Simulation summary

Calculations on β-Na₂CuP₂O₇ with r2SCAN+U yield a compression modulus of 49 GPa.